| formula | symmetry | system | method | remark | result |
|---|---|---|---|---|---|
| gas-phase conversion of SiH2(OCH3)2 to SiH3OCH3 via protonolysis by H2 with release of CH3OH | - | - | CCSD(T)//ωB97X-D3(BJ) | - | ΔrH(298 K) 106.4 kJ/mol |
| adsorbate-free Cu (111) facet | - | surface Cu atom (bonded to 9 Cu, and to N of the adsorbate; 0.2 Å above the adsorbate-free surface's top heavy atom; one of 2 alike) beside intact adsorbed Sn(NMe2)4, θ = 0.67 nm⁻² | RPBE ΔSCF on r²SCAN+rVV10 geometries | its lab check passed, but had no case like this; partly dissociated, with a bond stretched by over 18%; at best metastable, as a reacted form is lower | BE(Cu 2p3/2) relative to the Fermi edge with single-line experimental calibration 932.50 eV; Cu 2p3/2 chemical shift referenced to the substrate's own Cu 2p3/2 line -0.31 eV |
| substitutional Pd on the Ti site in amorphous Ti35Al15N50 | - | arithmetic mean over sites | DFT (r2SCAN) | a learned potential made the glass | net atomic charge of Pd from Bader analysis -0.04 e; QTAIM atomic volume of Pd 17.4 Å3; magnetic moment of Pd 0 μ_B; shortest interatomic distance from Pd 2.14 angstrom |
| the reaction Ir(CH2CHCH2)3* + O* → Ir(CH2CHCH2)2* + CH2CH(CH2)O* on Ir(100) | - | - | harmonic transition-state theory on r²SCAN+rVV10//rev-vdW-DF2 | the same calculation in rev-vdW-DF2 missed its lab check on barriers; only an estimate, as no saddle converged | log10 of the forward rate constant in s⁻¹ at 200 °C, per site at unit coverages 8.3; log10 of the forward rate constant in s⁻¹ at 300 °C, per site at unit coverages 9.1; log10 of the forward rate constant in s⁻¹ at 400 °C, per site at unit coverages 9.6; log₁₀(k_−1/s⁻¹), reverse step, per site with θ = 1 for each reacting adsorbate, T = 300 °C -26.8 |
| Si dangling bond with two Si and one O back bonds near the Si(001)/HfO2 interface | - | 0.4 Å into the Si from interface 1, the upper (001) face of Si against HfO2, total charge 0, reaction: Si• + H2S → Si-SH + H | DFT (r2SCAN) | one path at one site in one model; the bonds that change differ from those named; the released atom ends up bonded, not free; not checked against measurements | transition-state energy, ETS, with the bare neutral dangling bond and H2S in the gas phase as the energy zero 0.46 eV; final-state energy, EFS, with the bare neutral dangling bond and H2S in the gas phase as the energy zero 0.07 eV |
| InAlP2 | P-4m2 | W on Al's site | DD-RSH-CAM | spin-orbit coupling matters here, and is left out; less sure for a partly filled d or f shell; a charge may not be stable | transition level ε(2+/+) measured from the VBM 0.12 eV; transition level ε(2+/+) measured down from the CBM 2.26 eV |
| monoclinic O2Zr | - | Hf dopant on a Zr site adjacent to a C dopant on an O site (Hf(Zr)–C(O)), charge +3, spin 1/2, on the O site with 3 Zr at a mean 2.09 Å, about C1 symmetry, nucleus: Zr with 6 O at 2.06 to 2.21 Å and 1 C at 2.33 Å, 2.33 Å from the atom with the most spin | r²SCAN on HSE06 geometries | - | ⁹¹Zr nuclear quadrupole coupling constant (NQCC) 37.9 MHz; spin-up minus spin-down electron count in the atom's Voronoi cell 0.112 electrons |
| loss of H⁺ from [Cr(C6H5O2)(H2O)4]²⁺ to form [Cr(C6H4O2)(H2O)4]⁺ in aqueous solution | - | ligand, in any protonation state: catecholate | r²SCAN-D4/SMD//B3LYP-D4 with 12 explicit outer waters | the same calculation in ωB97M-V/SMD missed its lab check; the method's mean absolute error on like measurements is 2.6 log units | pKa value at 25 °C -1.6 |
| isolated TiO2(101) slab of 6 cation layers cleaved from bulk anatase (I41/amd) | - | 2×1 cell, bare, 2 Sc and 1 V_O per 39 Å² cell with Sc substituted for Ti, dopants in the outermost cation layer | one-shot HSE06 on r²SCAN+rVV10 orbitals and geometries | the same calculation in r2SCAN+rVV10 missed its lab check | dopant segregation energy referenced to the mid-film site, negative when segregation is favored 0.106 eV per Sc |
| bare zinc-blende ZnS(110) | - | etch step COF2(g) → COF (on 1 S) + F (on 1 Zn) (COF2 breaking its C-F bond), 1.22 nm² cell | r²SCAN+rVV10 | not checked against measurements; a lower path may exist | ΔE‡ relative to the adsorbed state 0.96 eV; transition-state energy relative to the separated reactants 0.38 eV; reverse activation barrier, Ea,rev 0.39 eV; maximum energy climb along the reaction path, from any state to a later one 0.96 eV |
| gaseous ZrF | - | name: zirconium monofluoride | G0W0@ωB97X-D3(BJ)//ωB97X-D3(BJ) | not checked against measurements; a ground state's spin is unsure | binding energy of occupied level 1, counted from the highest, with levels of like energy grouped 6.6 eV; binding energy of occupied level 2, counted from the highest, with levels of like energy grouped 7.1 eV; binding energy of occupied level 3, counted from the highest, with levels of like energy grouped 7.9 eV; binding energy of occupied level 4, counted from the highest, with levels of like energy grouped 15.3 eV; binding energy of occupied level 5, counted from the highest, with levels of like energy grouped 15.7 eV; binding energy of occupied level 6, counted from the highest, with levels of like energy grouped 34.6 eV |
| monoclinic HfO2 | - | Sn dopant on a Hf site adjacent to a Sc dopant on a Hf site (Sn(Hf)–Sc(Hf)), charge 0, spin 1/2, about C1 symmetry, nucleus: O with 3 Hf at 2.04 to 2.19 Å, 2.69 Å from the atom with the most spin | hybrid DFT (HSE06) | - | ¹⁷O isotropic hyperfine coupling constant -11.5 MHz; anisotropic part b of the ¹⁷O hyperfine interaction (A∥ = a_iso + 2b) -10.2 MHz; spin-up minus spin-down electron count in the atom's Voronoi cell 0.058 electrons; PAW-sphere s spin population of the atom 0.002 electrons; spin-up minus spin-down p occupation in the atom's PAW sphere 0.053 electrons |
| a-InGaZnO (In:Ga:Zn = 1:3:6) | - | O atom (bonded to 1 Ga and 2 Zn at 1.87 to 1.96 Å), quenched, defect-free, sample ID 7 | DFT (r2SCAN) | such values missed their lab check; a learned potential made the glass | ¹⁷O quadrupole coupling C_Q (eQV_zz/h) 4.94 MHz; EFG tensor asymmetry 0.51 |
| wurtzite GaN | P63mc | Cd on Ga's site next to Ge on Ga's site, charge 0, atom: Cd with 4 N at 2.17 to 2.22 Å, part of the defect | r²SCAN ΔSCF | such values missed their lab check, which had only other elements | Cd 3d core-level shift with respect to Cd_Ga in the -1 charge state 0.47 eV; Cd 3d initial-state CLS vs. Cd_Ga (q = -1) 0.47 eV; Cd 3d XPS shift due to final-state effects (referenced to cadmium substituting for gallium in the -1 charge state) 0.00 eV |
| a shorted capacitor of polar (Pca21) Hf0.5Zr0.5O2 (001) between Mo(110) electrodes | - | 8 cation planes thick, ordered alloy, bcc Mo strained to fit the film, abrupt single-domain model, polarization counted from cubic fluorite, with Sr in place of all the outermost cations and 1 O removed for each outermost cation at its top interface, polarized away from the top interface | TASK on r²SCAN+rVV10 geometries | not checked against measurements | n-type Schottky barrier shift at the top interface with respect to the stoichiometric case 0.65 eV |
| reaction 5 MoCl4(g) + 29/3 SiH3N(CH3)2(g) → Mo5Si3(s) + 20/3 SiHCl3(g) + 29/3 CH3NCH2(g) + 16 H2(g) | - | - | ωB97M-V with measured sublimation enthalpies and rev-vdW-DF2's formation energy of the solid | this method missed its lab check | ΔrH(298 K) -8.96 eV |
| VN | P-6m2 | Mn migration by the vacancy mechanism, on N's site, paired with a vacancy of N, rich limits set by the pure elements or spontaneous vacancies, ignoring other compounds | DFT (r2SCAN) | this method missed its lab check; a lower path may be missing; diffusion in real samples may be far faster | diffusion activation energy at the equilibrium vacancy concentration under V-rich conditions 4.03 eV; diffusion activation energy at the equilibrium vacancy concentration under N-rich conditions 6.74 eV |
| 6-atom Pd cluster on the bare ZrN(100) surface | - | best structure from the search, no reaction with the substrate | r²SCAN+rVV10 | this method missed its lab check; the program warned about an electronic state | E_(N−1) + E1 − EN (adsorbed clusters and isolated adatom) 0.43 eV |
| gaseous c-Si6H12 | - | name: cyclohexasilane | G0W0@ωB97X-D3(BJ)//ωB97X-D3(BJ) | - | binding energy of occupied level 1, counted from the highest, with levels of like energy grouped 9.7 eV; binding energy of occupied level 2, counted from the highest, with levels of like energy grouped 9.9 eV; binding energy of occupied level 3, counted from the highest, with levels of like energy grouped 11.0 eV; binding energy of occupied level 4, counted from the highest, with levels of like energy grouped 11.5 eV; binding energy of occupied level 5, counted from the highest, with levels of like energy grouped 12.3 eV; binding energy of occupied level 6, counted from the highest, with levels of like energy grouped 12.7 eV |
| bromine-doped P6₃mc ZnO with 1.39% substitution on the oxygen sublattice (5.9×10²⁰ dopant atoms/cm³) | - | periodic dopants in charge state q = 0, undoped lattice parameters from r2SCAN, w/o SOC | LAK on r²SCAN geometries | not checked against measurements | free-electron density normalized to the dopant density (n/N_dop) 1 |
| Sb/Mo(211) (single adatom) | - | - | r²SCAN+rVV10 | this method missed its lab check on barriers; the slab's magnetism may be an artefact | minimum activation energy for surface diffusion by hopping 0.528 eV; ΔE_hop, second easiest direction 1.571 eV; energy barrier for the exchange mechanism with a surface atom 1.728 eV |
| Mo3Si | Pm-3n, No. 223 | interstitial Sn (Sn(i)) diffusion | DFT (r2SCAN) | - | Bader atomic charge of tin in the transition-state configuration -0.36 e; local magnetic moment on Sn in the transition state 0 μ_B; transition-state relaxation volume 32.4 Å3; shortest Sn–Si separation in the transition-state geometry 2.39 angstrom; shortest Sn–Mo separation in the transition-state geometry 2.43 angstrom |
| reaction HfCp(NH)Cl* → Hf(NH)Cl* + (Cp)* on Hf/N-terminated HfN(100) | - | - | RPBE//rev-vdW-DF2 | the barrier may be too low, as DFT didn't follow the whole path; a much lower path may exist; DFT didn't follow the whole path | activation barrier relative to the adsorbed reactant 1.56 eV |
| a shorted capacitor of wurtzite AlN (0001) between Ti-ended TiN(111) electrodes | - | 8 cation planes thick, rock-salt TiN strained to fit the film, abrupt single-domain model, with 1/3 N added for each outermost cation at its top interface, polarized away from the top interface | PBEsol on r²SCAN+rVV10 geometries | the same calculation in HSE06 missed its lab check | Schottky barrier for electrons ΦBn (P away from the contact) 2.54 eV; conduction-band offset from the electrode Fermi level (P toward the interface) 2.09 eV; depth of the valence-band maximum below the electrode Fermi level (P away from the interface) 1.67 eV; p-type Schottky barrier with polarisation pointing towards the interface 2.11 eV |
| β-Si3N4(0001) with 6.0 NH2 and 6.0 NH per nm² | - | band of the twist of NH2 bonded to Hf and Si (mixed with the wag of NH2 bonded to Hf and Si; the higher in wavenumber of 2 such; one mode per cell) at the reacting site after the step N-HfCl(NH2)2* + NH3 → N-Hf(NH2)3* + HCl (earlier: HfCl4 binds at N-H and loses Cl as HCl, then NH3 replaces the grafted group's Cl with NH2, releasing HCl (twice)), 1.5 nm² cell | rev-vdW-DF2 | not checked against measurements; the product may have lower forms | out-of-plane IR intensity per cell 3.1 km/mol |
| Si0.5Ge0.5(100), with OH on each dimer's Si and H on its Ge, on alternate sides of the row | - | Hf atom (bonded to 4 N, and to O of the surface) of intact adsorbed Hf(NMe2)4, coverage 0.82 per nm² | r²SCAN on r²SCAN+rVV10 geometries | one random arrangement of the alloy; at best metastable, as a reacted form is lower; less sure, as electrons probably drifted into a level that the hole pulls down | Bader charge on Hf in the core-hole state, including the charge of the hole 2.38 e; extra electrons in the adsorbate's Bader volumes with the core hole relative to the ground state (overestimate of charge transfer) 0.20 |
| GaSb (F-43m) with N on 3.12% of the Sb sites (5.5×10²⁰ cm⁻³) | - | periodic array of neutral dopants, at the undoped r2SCAN+rVV10 lattice, no spin-orbit coupling | DFT (r2SCAN) | not checked against measurements; the doped cell is a semimetal | calculated HOMO–LUMO gap of the doped supercell over the sampled k-points 0.000 eV |
| am-In2O3 | - | In atom (bonded to 5 O and 1 H; to 6 O without the defect; 2.04 Å from the defect) at interstitial H (charge -1; as H on metal; nearest metals In at 1.9 Å, In at 2.0 Å, In at 2.8 Å, In at 3.0 Å and In at 3.3 Å) | HSE06 on r²SCAN geometries | such values missed their lab check, which had only other elements; a learned potential made the glass; usually not the lowest form at this charge | nuclear quadrupole interaction constant C_Q(¹¹⁵In) -224 MHz |
| the gas-phase protolysis Pt(MeCp)(CH3)3 + (CH3)2NNH2 → Pt(CH3N(CH3)NH)(MeCp)(CH3)2 + CH4 | - | - | PBE0-D3(BJ)//ωB97X-D3(BJ) | the same calculation in ωB97M-V missed its lab check on transition metals' reaction enthalpies | ΔrH(298 K) 4.7 kJ/mol |
| gaseous ZnHCl | - | name: chlorohydridozinc | binary-encounter-Bethe (BEB) theory on G0W0 levels//ωB97X-D3(BJ) | not checked against measurements | total EI cross section (100 eV) 6.70 Å²; total EI cross section (200 eV) 5.59 Å²; total EI cross section (500 eV) 3.59 Å²; total EI cross section (1000 eV) 2.30 Å² |
| low-density non-crystalline InGaZnO4 (mass density 5.53 g/cm³) | - | In atom (bonded to 5 O; 3.74 Å from the defect) at an O vacancy with one H 4.3 Å away (charge +1; as H on metal; the missing O was bonded to 3 Ga and 1 Zn; the metals nearest to the vacant site are Ga at 2.1 Å, Zn at 2.2 Å, Ga at 2.4 Å, Ga at 2.5 Å and Ga at 3.1 Å) | LAK on r²SCAN geometries | such values missed their lab check, which had only other elements; a learned potential made the glass; the structure isn't a minimum in HSE06 | nuclear quadrupole interaction constant C_Q(¹¹⁵In) 238 MHz |
| HCOOH(ads) → CHOH(ads) + O(ads) on MeCp-covered Ru(0001) (1.9 MeCp/nm²) | - | supercell area of 1.59 nm² | r²SCAN+rVV10//rev-vdW-DF2 | the same calculation in rev-vdW-DF2 missed its lab check on clean surfaces' barriers; any barrier to entering the layer is left out | transition-state energy referenced to the vapour-phase reactant -0.27 eV |